Task: estimate the PBEsol on r2SCAN+rVV10 geometries result for rutile-phase TiO$_{2}$ containing 2 La in place of Ti and 1 vacant O site per 8 formula units (most stable ordering identified (P1), optimized at zero stress, undistorted rutile axes labeled so that a ≤ b) (remark: not checked against measurements; the rutile cell is probably only metastable; the rutile cell is partly reconstructed).
Answer: ⟨Z*$_{aa}$⟩ of O -2.44 e, average Born effective charge of O along the b axis -2.51 e and average c-axis Born charge of oxygen -2.83 e

Q: What does PBEsol on r2SCAN+rVV10 geometries give for the perovskite polymorph of NaTaO$_{3}$ ((001) layer biaxially strained by +1%, P21/m space group, pseudocubic a axis no longer than b) (remark: not checked against measurements)?
A: The ⟨Z*$_{aa}$⟩ of O is -3.15 e, the average Born effective charge of O along the b axis is -3.15 e and the average c-axis Born charge of oxygen is -3.14 e.

Q: What does PBEsol on r2SCAN+rVV10 geometries give for a SrTiO$_{3}$–LaAlO$_{3}$ perovskite superlattice with (111) orientation (cation planes per layer: 3 and 1 alternating, stress: 0, space group: P1, axes: pseudocubic, a ≤ b ≤ c) (remark: not checked against measurements)?
A: The ⟨Z*$_{aa}$⟩ of O is -2.92 e, the average Born effective charge of O along the b axis is -2.94 e and the average c-axis Born charge of oxygen is -2.94 e.

Task: estimate the PBEsol on r2SCAN+rVV10 geometries result for perovskite SrZrO3 ((001) film at 0% biaxial strain, space group Pnma, pseudocubic axes a ≤ b) (remark: not checked against measurements).
Answer: ⟨Z*$_{aa}$⟩ of O -2.82 e, average Born effective charge of O along the b axis -2.80 e and average c-axis Born charge of oxygen -2.82 e

Task: estimate the PBEsol on r2SCAN+rVV10 geometries result for rutile-structured TiO$_{2}$ with Ti-site Si substitution (1 in 8 f.u.) ((101) epi layer, fully strained to MoO$_{2}$, sp. gr. P1, a, b, c directions of the ideal rutile cell) (remark: not checked against measurements).
Answer: ⟨Z*$_{aa}$⟩ of O -2.39 e, average Born effective charge of O along the b axis -2.51 e and average c-axis Born charge of oxygen -3.44 e

Q: What does PBEsol on r2SCAN+rVV10 geometries give for anatase TiO2 with 1 Ga for Ti and 1 interstitial H in 8 formula units (lowest arrangement found, stress-free, space group P1, the ideal anatase cell's axes a ≤ b) (remark: not checked against measurements)?
A: The ⟨Z*$_{aa}$⟩ of O is -3.12 e, the average Born effective charge of O along the b axis is -2.95 e, the average c-axis Born charge of oxygen is -2.62 e, the ⟨Z*$_{aa}$⟩ of H is 0.80 e, the average Born effective charge of H along the b axis is 0.43 e and the average c-axis Born charge of hydrogen is 0.45 e.

Task: estimate the PBEsol on r2SCAN+rVV10 geometries result for a coherent rutile TiO$_{2}$/HfO$_{2}$ multilayer with periodic (110) stacking (repeat unit of 1 then 1 cation planes, zero applied stress, Pm symmetry, ideal rutile parent-cell axes, a ≤ b) (remark: not checked against measurements).
Answer: ⟨Z*$_{aa}$⟩ of O -2.73 e, average Born effective charge of O along the b axis -2.73 e and average c-axis Born charge of oxygen -3.24 e

Q: What does PBEsol on r2SCAN+rVV10 geometries give for the Ruddlesden-Popper phase Sr$_{5}$Ti$_{4}$O$_{13}$ ((001) film at 0% biaxial strain, space group Ccce, the ideal Ruddlesden-Popper cell's axes a ≤ b) (remark: not checked against measurements)?
A: The ⟨Z*$_{aa}$⟩ of O is -3.16 e, the average Born effective charge of O along the b axis is -3.16 e and the average c-axis Born charge of oxygen is -2.99 e.

Q: What does PBEsol on r2SCAN+rVV10 geometries give for a (001) superlattice of rutile TiO2 and GeO2 (2 and 2 cation planes in turn, stress-free, space group P-421m, the ideal rutile cell's axes a ≤ b) (remark: not checked against measurements)?
A: The ⟨Z*$_{aa}$⟩ of O is -2.63 e, the average Born effective charge of O along the b axis is -2.63 e and the average c-axis Born charge of oxygen is -2.96 e.

Task: estimate the PBEsol on r2SCAN+rVV10 geometries result for the 16-formula-unit anatase TiO$_{2}$ cell containing 1 substitutional Be_Ti and 2 interstitial H_i (minimum-energy configuration among those examined, symmetry P1, at zero applied stress, ideal anatase axes ordered a ≤ b) (remark: not checked against measurements).
Answer: ⟨Z*$_{aa}$⟩ of O -3.11 e, average Born effective charge of O along the b axis -3.14 e, average c-axis Born charge of oxygen -2.69 e, ⟨Z*$_{aa}$⟩ of H 0.86 e, average Born effective charge of H along the b axis 0.77 e and average c-axis Born charge of hydrogen 0.54 e

Q: What does PBEsol on r2SCAN+rVV10 geometries give for Be-alloyed rock-salt MgO containing 1 Be in place of Mg per 16 formula units ((111) film clamped to the lattice of NbN, space group Cm, pseudocubic axes a ≤ b ≤ c) (remark: not checked against measurements)?
A: The ⟨Z*$_{aa}$⟩ of O is -1.99 e, the average Born effective charge of O along the b axis is -1.99 e and the average c-axis Born charge of oxygen is -1.99 e.

Q: What does PBEsol on r2SCAN+rVV10 geometries give for the 8-formula-unit anatase TiO$_{2}$ cell containing 1 substitutional Bi_Ti and 1 interstitial H_i (minimum-energy configuration among those examined, symmetry P1, at zero applied stress, ideal anatase axes ordered a ≤ b) (remark: not checked against measurements)?
A: The ⟨Z*$_{aa}$⟩ of O is -2.89 e, the average Born effective charge of O along the b axis is -3.10 e, the average c-axis Born charge of oxygen is -2.76 e, the ⟨Z*$_{aa}$⟩ of H is 0.30 e, the average Born effective charge of H along the b axis is 0.93 e and the average c-axis Born charge of hydrogen is 0.38 e.